First-principles data

DFT-r2SCAN predicts that triclinic TbCuW2O8 (space group No. 2) has an elastic modulus c24 of 7.7 GPa, an elastic modulus c25 of 11.0 GPa, an elastic modulus c26 of -3.3 GPa, an elastic modulus c34 of -7.1 GPa, an elastic modulus c35 of 5.4 GPa and an elastic modulus c36 of 6.6 GPa. DFT-r2SCAN gives monoclinic La4Pt5Au2 (space group No. 10) a volume of 23 Å³ per atom.